{"formula": "double perovskite barium lutetium tantalate", "xc": "r²SCAN+U", "calculated Eg^dir [eV]": 3.97}
{"formula": "Sn₅Te₆", "sg": "C2/m", "case": "temperature: 300", "xc": "r2SCAN meta-GGA", "relative weight of four-phonon processes in the scattering of heat-conducting phonons at 300 K (r2SCAN Boltzmann transport) [%]": 14.3, "phonon mean free path at 50% cumulative lattice thermal conductivity at 300 K (BTE, r2SCAN) [nm]": 10.0}
{"formula": "Fe₅B₂", "sg": "C2/c", "case": "(111̄) facet", "xc": "r²SCAN+rVV10", "work function φ [eV]": 4.36}
{"formula": "ZnSc₂O₄ spinel", "xc": "DD-r²SCANH with spin-orbit coupling", "energy by which the lowest direct gap exceeds the band gap with the DD-r2SCANH functional [eV]": 0.00}